With the study of adsorption in HSE06 (starting from r2SCAN's structures), we obtain for CuNiTi (103) (I4mm, #107) a hybrid-DFT (HSE06) adsorption energy for *N of -2.55 eV.
With the study of adsorption in HSE06 (starting from r2SCAN's structures), we obtain for Al3Ti2Hf3 (10-10) (P63/mcm, #193) a hybrid-DFT (HSE06) adsorption energy for *N of -3.33 eV.
With the study of adsorption in HSE06 (starting from r2SCAN's structures), we obtain for Hf3InN2 (0001) (P63/mmc, #194) a hybrid-DFT (HSE06) adsorption energy for *N of -3.42 eV.
With the study of adsorption in HSE06 (starting from r2SCAN's structures), we obtain for Rh2NiCeB (001) (P4mm, #99) a hybrid-DFT (HSE06) adsorption energy for *N of -1.16 eV, a hybrid-DFT (HSE06) adsorption energy for *O of -1.67 eV and a HSE06 adsorption energy difference ΔE_N* − ΔE_O* of 0.51 eV.